Simulation summary

## initially bare Cu(110), after adsorbing 1.4 Cl per nm², 0.72 nm² cell
r²SCAN+rVV10 results
mean net atomic charge (Bader) of added Cl with 2 Cu neighbours: -0.57 e
d(Cl-Cu), mean for added Cl bonded to 2 Cu: 2.239 Å

## a shorted capacitor of wurtzite AlN (0001) between Ir(110) electrodes, 8 cation planes thick, fcc Ir strained to fit the film, abrupt single-domain model, at the interface that the polarization points away from
r²SCAN+rVV10 results
remark: not checked against measurements
number of contacts from film N to electrode Ir, normalized by interface area: 12.0 per nm²
min. contact length (film N to electrode Ir): 2.05 Å
⟨d⟩ of N(film)–Ir(electrode) contacts: 2.16 Å
number of contacts from film Al to electrode Ir, normalized by interface area: 19.2 per nm²
min. contact length (film Al to electrode Ir): 2.65 Å
⟨d⟩ of Al(film)–Ir(electrode) contacts: 2.96 Å

## aqueous cleavage of the Si-O bond of Si(OH)2-O in the ring Si(OH)2O(Si(OH)2O)2 (a cluster model of strained SiO2) by HF with H3O⁺, 3 further explicit waters, etchant at 1 mol/L, its parts already together, associative path
ωB97M-V/SMD//B3LYP-D4 results
remark: this method missed its lab check; the change with temperature is unreliable
largest free energy barrier at 80 °C measured from the reactants or any preceding minimum: 61.7 kJ mol⁻¹
decadic logarithm of the Eyring–Polanyi rate per bond in s⁻¹ at 80 °C with the pre-formed etchant complex at 1 mol dm⁻³: 3.7

## S + Ge system (two neutral atoms in free space), lowest electronic state found
scalar-relativistic r²SCAN results
highest occupied orbital eigenvalue ε_H at 0.5 Å: -2.70 eV
highest occupied orbital eigenvalue ε_H at 0.6 Å: -2.56 eV
highest occupied orbital eigenvalue ε_H at 0.7 Å: -3.00 eV
highest occupied orbital eigenvalue ε_H at 0.8 Å: -3.51 eV
highest occupied orbital eigenvalue ε_H at 0.9 Å: -3.88 eV
highest occupied orbital eigenvalue ε_H at 1 Å: -4.23 eV

## 4H-SiC (P63mc), interstitial N next to interstitial O, 4H polytype, charge 0, spin 1/2, about Cs symmetry, nucleus: Si with 1 N at 1.72 Å and 3 C at 1.84 to 1.88 Å, 1.72 Å from the atom with the most spin
DFT-HSE06 results
remark: this charge is never the stable one
Voronoi atomic spin population ρ: 0.000 electrons
s-projected spin magnetization within the atom's PAW sphere: -0.002 electrons
atomic p spin population ρ_p (PAW sphere): -0.005 electrons
atomic d spin population ρ_d (PAW sphere): 0.005 electrons

## θ-TaN(0001), with a full layer of NH in the places of the next N
r²SCAN on r²SCAN+rVV10 geometries results
remark: an idealized termination
vacuum work function: 2.96 eV

## substrate-free film comprising 5 (111) cation planes of the cubic HfO₂ crystal (P4̄3m), with 2 H2O taken up on each face per 44 Å² cell
r²SCAN+rVV10 results
remark: not checked against measurements; the film left that phase as it relaxed, and what it became depends on the search; sensitive to the arrangement of H
layer-averaged cation Bader charge (cation layer 1, numbered from the side with the higher vacuum level): 2.66 e
layer-averaged cation Bader charge (cation layer 2, numbered from the side with the higher vacuum level): 2.66 e
layer-averaged cation Bader charge (cation layer 3, numbered from the side with the higher vacuum level): 2.66 e
layer-averaged cation Bader charge (cation layer 4, numbered from the side with the higher vacuum level): 2.66 e
layer-averaged cation Bader charge (cation layer 5, numbered from the side with the higher vacuum level): 2.65 e

## TiI3 adsorbed on Al-terminated Al3Ti(110)
RPBE//rev-vdW-DF2 results
remark: the same calculation in rev-vdW-DF2 missed its lab check
adsorption energy, with more negative values meaning stronger binding: -1.77 eV
formation energy relative to Ti(s), HI(g) and H₂(g): -4.37 eV

## gas-phase dissociative ionization e⁻ + BH(OiPr) → B(OiPr) + H⁺ + 2 e⁻
B2GP-PLYP-D3(BJ)//ωB97X-D3(BJ) results
remark: not checked against measurements
thermochemical threshold at 0 K: 15.96 eV

## In-Ga-Zn oxide (amorphous, 3:2:1 metal atomic ratio), Zn atom (bonded to 4 O and 1 H; to 5 O without the defect; 1.92 Å from the defect) at an O vacancy holding two H (charge +2; as one H on metal and a hydroxyl; the missing O was bonded to 2 In and 1 Zn; nearest metals In at 1.9 Å, Zn at 2.3 Å, In at 2.6 Å, Ga at 2.9 Å and Ga at 3.3 Å)
DFT-r2SCAN results
remark: such values missed their lab check; a learned potential made the glass
nuclear quadrupole coupling constant C_Q of ⁶⁷Zn: 23.1 MHz
quadrupole asymmetry parameter η: 0.63

## In-Ga-Zn oxide (amorphous, 1:1:2 metal atomic ratio), Zn atom (with a share of the trapped electrons; neighbours O at 1.96, 1.99 and 2.48 Å; nearest metal Zn at 2.40 Å; 1.63 Å from the defect) at an O vacancy (charge 0; the missing O was bonded to 1 In, 1 Ga and 2 Zn; nearest metals Zn at 1.6 Å, Zn at 1.7 Å, In at 2.1 Å, Ga at 2.9 Å and Ga at 3.7 Å)
DFT-r2SCAN results
remark: such values missed their lab check; a learned potential made the glass; includes a lasting rearrangement of the glass
nuclear quadrupole coupling constant C_Q of ⁶⁷Zn: 36.8 MHz
quadrupole asymmetry parameter η: 0.18

## gaseous PEt, name: ethylphosphorus
binary-encounter-Bethe (BEB) theory on Hartree-Fock orbitals with an ωB97M-V threshold results
remark: not checked against measurements
total electron-impact ionization cross section at 10 eV: 0.336 Å²
total electron-impact ionization cross section at 12 eV: 0.951 Å²
total electron-impact ionization cross section at 15 eV: 2.04 Å²
total electron-impact ionization cross section at 20 eV: 4.16 Å²
total electron-impact ionization cross section at 30 eV: 7.08 Å²
total electron-impact ionization cross section at 50 eV: 9.19 Å²

## NH₂/NH-terminated amorphous Si₃N₄ (4.3 NH₂/nm², 4.3 NH/nm²), MoOF4 adsorbed, 1.16 nm² cell
transition-state theory on HSE06-D3(BJ)//r²SCAN+rVV10 results
remark: not checked against measurements; an electron probably moves on adsorption; one patch of a glass that a learned potential made; the slab has a lower form
Arrhenius desorption activation energy of the intact molecule at 250 °C: 1.49 eV
lg(k_des/s⁻¹), molecular desorption, T = 150 °C: -0.7
lg(k_des/s⁻¹), molecular desorption, T = 250 °C: 2.7
lg(k_des/s⁻¹), molecular desorption, T = 350 °C: 5.0
lg(k_des/s⁻¹), molecular desorption, T = 450 °C: 6.6

## dried amorphous SiO₂ substrate with exposed, strained silicon sites and 1.4 × 10¹⁴ free OH groups per cm², C atom (in C2H5; bonded to 2 H and C, and to Si of the surface) of reacted AlEt3 (split into C4H10Al (on O) and C2H5 (on Si)), coverage 0.69 per nm²
r²SCAN ΔSCF on r²SCAN+rVV10 geometries results
remark: not checked against measurements; one small patch, and a learned potential made the glass; the surface is metastable, as it has a lower form; other products may be lower
C 1s chemical shift referenced to C attached to 2 H, C and Al in triethylaluminum (TEA) vapor: 0.91 eV
initial-state part of the C 1s shift (relative to C bonded to 2 H, C and Al in gaseous AlEt3): 1.49 eV
final-state (screening) part of the C 1s shift (relative to C bonded to 2 H, C and Al in gaseous AlEt3): -0.58 eV

## gas-phase dissociative ionization e⁻ + CoCl2(tmeda) → CoCl(tmeda)⁺ + Cl + 2 e⁻, tmeda: tetramethylethylenediamine
B2GP-PLYP-D3(BJ)//ωB97X-D3(BJ) results
remark: not checked against measurements
thermochemical threshold at 0 K: 9.69 eV

## [RuF(OH)(H₂O)₄]^2+ + HF <=> [RuF₂(H₂O)₄]^2+ + H₂O (aqueous)
ωB97M-V/C-PCM//B3LYP-D4 with no outer waters results
remark: not checked against measurements, and ωB97M-V/SMD's mean absolute error on binding constants is 8.1 log units
log K at 25 °C: -0.9

## gas-phase ion-pair formation e⁻ + Cu(hfac) → Cu⁺ + hfac⁻ + e⁻, hfac: hexafluoroacetylacetonato
r²SCAN-D4//ωB97X-D3(BJ) results
remark: not checked against measurements
thermochemical threshold at 0 K: 8.07 eV

## amorphous WO₃ with 4.1 OH/nm² (model of the native oxide on W), inhibitor layer of (dimethylamino)trimethylsilane (bound by SiMe3(NMe2) + H* → SiC3H9* + C2H7N), 1.46 nm² cell
r²SCAN+rVV10 results
remark: this method missed its lab check on layers' densities and losses; one patch of a glass that a learned potential made; sensitive to the site
saturation coverage, until sites run out or further molecules gain over 1.0 eV less than the first: 2.7 molecules per nm²

## TiBr₄ adsorbate on a hydroxylated monoclinic ZrO₂(1̄11) surface with a bridging OH coverage of 4.5 per nm², coverage 0.75 per nm², intact
r²SCAN+rVV10 results
remark: a bond of the surface opens
shortest interfacial Br-Zr bond, adsorbate Br to substrate Zr: 2.91 Å
shortest interfacial Ti-O bond, adsorbate Ti to substrate O: 1.93 Å
shortest H···Br hydrogen-bond distance (surface O-H donor): 2.18 Å
largest change in Br–Ti bond distance upon adsorption: 0.321 Å

## Ba/F co-substituted rutile TiO₂ (1 Ti-site Ba and 2 O-site F per 8 f.u.), lowest arrangement found, stress-free, space group Imm2, the ideal rutile cell's axes a ≤ b, single domain at 0 K and fixed strain
r²SCAN+rVV10 with PBEsol's Born charges and ε∞ results
remark: this method missed its lab check; the rutile cell is partly reconstructed; undoped rutile TiO2 comes out much too soft
secant permittivity along b between ±1 MV/cm: 31.9
induced polarisation along the b axis at 1 MV/cm, in the stiffer sense: 2.72 μC cm⁻²
energy-storage density W at E = 1 MV/cm (E ∥ b, stiffer polarity): 1.35 J/cm³
field-induced polarization at 1 MV/cm along b in the softer sense: 2.75 μC cm⁻²
stored energy density ∫E dP from 0 to 1 MV/cm along b, on the softer side of the P–E curve: 1.37 J/cm³

## amorphous gallium-zinc oxide (2:1 Ga:Zn), O vacancy holding one H (charge 0; as H on metal; the missing O was bonded to 2 Ga and 1 Zn; nearest metals Zn at 1.6 Å, Ga at 1.9 Å, Ga at 2.2 Å, Zn at 3.3 Å and Zn at 3.6 Å)
DFT-HSE06 results
remark: not checked against measurements; a learned potential made the glass
E_q − ½(E_(q−1) + E_(q+1)) (> 0: charge state q never stable): 1.47 eV

## TiN(111), with a full layer of O in the places of the next N, and H on one O in three, F atom (bonded to Ti of the surface; accepting an H bond from O) of reacted ClF3 (split into Cl (on Ti), 2 × F (on Ti) and HF (with H from the slab, with no bond to the surface)), coverage 1.08 per nm²
PBEsol ΔSCF on r²SCAN+rVV10 geometries results
remark: not checked against measurements; an idealized termination; other products may be lower
F 1s binding energy plus the adsorbate-free surface's work function, minus the mean 1s binding energy of the inequivalent F atoms bonded to Cl in gaseous ClF₃: -5.10 eV

## amorphous indium-gallium oxide (1:1 In:Ga), H atom (neighbours Ga at 1.62 Å (which has 3 O), In at 2.01 Å (5 O); nearest O at 2.65 and 2.71 Å) at an O vacancy holding one H (charge +1; as H on metal; the missing O was bonded to 1 In and 2 Ga; nearest metals Ga at 1.7 Å, In at 2.2 Å, Ga at 2.8 Å, In at 3.4 Å and Ga at 3.6 Å)
DFT-r2SCAN results
remark: such values missed their lab check, which had only other elements; a learned potential made the glass; includes a lasting rearrangement of the glass
quadrupolar coupling C_Q(²H): 0.081 MHz
quadrupole asymmetry parameter η: 0.17

## gaseous WOBr4⁺, doublet, rearranged, cation of: tetrabromooxotungsten
ωB97X-D3(BJ) results
W Hirshfeld charge: 0.62 e
O Hirshfeld charge: -0.17 e
minimum Hirshfeld charge on a single Br atom: 0.11 e
maximum Hirshfeld atomic charge q_max(Br): 0.17 e
Hirshfeld spin population on the W atom: 0.01
Hirshfeld spin population on the O atom: 0.00

## CHCHCHCHCC* + O* → CHCCHCHCC* + OH* on Mo(110)
harmonic transition-state theory on optB88-vdW//rev-vdW-DF2 results
remark: the same calculation in rev-vdW-DF2 missed its lab check on barriers; a lower path, on which other bonds change too, may exist
log10 of the forward rate constant in s⁻¹ at 200 °C, per site at unit coverages: -4.7
log10 of the forward rate constant in s⁻¹ at 300 °C, per site at unit coverages: -1.6
log10 of the forward rate constant in s⁻¹ at 400 °C, per site at unit coverages: 0.6
log10 of the reverse rate coefficient in s⁻¹ per surface site at 300 °C, for unit coverages of the reacting species: 0.0

## (0001)-oriented wurtzite Al₀.₆₇Sc₀.₃₃N between shorted (111)-oriented platinum electrodes, 6 cation planes thick, ordered alloy with zigzag chains of the rarer cation, fcc Pt strained to fit the film, abrupt single-domain model
PBEsol on r²SCAN+rVV10 geometries results
remark: the same calculation in r2SCAN+rVV10 missed its lab check; the film is so thin that its interfaces distort its middle; includes any change in the interface's bonding
change in electron Schottky barrier height on polarization reversal (P away from minus toward the electrode): -0.20 eV

## wurtzite AlN with Sr on 8.33% of the cation sites and Hf on 8.33% of the cation sites, stress-free, one quasi-random Al40Sr4Hf4N48 cell, single domain
r²SCAN+rVV10 results
remark: this method missed its lab check
33 component of the piezoelectric strain tensor d: 7.4 pm/V
31 component of the piezoelectric strain tensor d: -3.1 pm/V
15 component of the piezoelectric strain tensor d: -4.0 pm/V
film piezoelectric modulus d33,f under substrate clamping, along c: 5.01 pm/V

## In-Ga-Zn oxide (amorphous, 5:1:6 metal atomic ratio), O atom (neighbours Ga at 1.86 Å (which has 4 O), Zn at 1.99 Å (4 O), Zn at 2.00 Å (5 O), In at 2.42 Å (6 O); 2.08 Å from the defect) at an O vacancy (charge +2; the missing O was bonded to 2 In and 2 Zn; nearest metals Zn at 2.3 Å, In at 2.4 Å, Zn at 2.5 Å, In at 2.6 Å and Zn at 3.0 Å), 1 eV broadening, energy scale calibrated to ZnO's measured peak
LAK with a full core hole on r²SCAN geometries results
remark: not checked against measurements; a learned potential made the glass
O K-edge XAS peak cross-section (1st of 4 peaks): 1.08 Mb
X-ray absorption cross-section σ at the 2nd of 4 O K-edge peaks: 0.69 Mb
O K-edge absorption cross section at the 3rd of 4 peaks: 0.51 Mb
O K-edge NEXAFS peak height (absolute cross section, 4th of 4 peaks): 0.49 Mb

## C (Fd-3m), Be on C's site, net spin 2 μB at charge 0 and 1 μB at charge -1
HSE06 + one-dimensional multiphonon theory results
remark: the spin is unsure; the carrier changes its orbital on the way; from an extrapolated curve; other routes probably dominate; such values missed their lab check badly, and real capture can be far faster
σ_p(T = 300 K) for direct multiphonon capture of a hole at a defect of charge -1: 1.2e-15 cm²
σ_p(T = 150 K) for direct multiphonon capture of a hole at a defect of charge -1: 2.2e-15 cm²
σ_p(T = 450 K) for direct multiphonon capture of a hole at a defect of charge -1: 9e-16 cm²
hole trapping coefficient at room temperature via direct multiphonon emission, trap charge state -1 prior to capture: 1.7e-08 cm³/s
apparent activation energy E_σ for hole capture at charge -1, from the cross-section near 300 K: -0.02 eV

## atomic Co adsorbed on Co/Si-terminated CoSi(100) precovered with 6.8 SiCl per nm², 1.17 nm² cell
rev-vdW-DF2 results
remark: the layer has a lower arrangement that the search missed
nearest-neighbour Co_ads–Si_surf distance: 2.21 Å
nearest-neighbor distance from adsorbate Co to surface Co: 2.62 Å

## rhombohedral Ga1 In1 O4 Zn1 (R3m, #160), substitutional gold impurity at the indium site, ordered model, charge +2
DFT-HSE06 results
remark: its small supercell probably lowers the symmetry
on-site spring constant k_min of gold in the most compliant direction: 40.0 eV/Å²
middle eigenvalue of the on-site force-constant matrix of Au: 50.0 eV/Å²
maximum principal value of the onsite force-constant tensor Φ_ii of the gold atom: 50.1 eV/Å²

## amorphous In-Ga-Zn oxide (In:Ga:Zn = 1:3:2), Ga atom (bonded to 4 O at 1.83 to 1.89 Å), defect-free, quenched sample 2
HSE06 on r²SCAN geometries results
remark: such values missed their lab check; a learned potential made the glass
⁷¹Ga quadrupolar coupling constant C_Q: 16.2 MHz